First-principles data

1. InGaZnO4 in a low-density amorphous state at 5.24 g/cm³, Zn atom (with a share of the trapped electrons; neighbours O at 1.94 and 1.99 Å; nearest metal Ga at 2.46 Å; 3.83 Å from the defect) at interstitial H (charge -1; as a hydroxyl; nearest metals Zn at 2.7 Å, In at 2.7 Å, Ga at 3.0 Å, Ga at 3.1 Å and In at 3.2 Å): HSE06 ΔSCF on r2SCAN geometries (remark: not checked against measurements; a learned potential made the glass; metals trap two of the electrons, and in HSE06 such forms are almost never as stable as charge +1; includes a lasting rearrangement of the glass; without the cell's charged background, about 0.2 eV higher per unit of positive charge) Zn 2p core-level shift (CLS) from the mean Zn binding energy in the pristine film 0.63 eV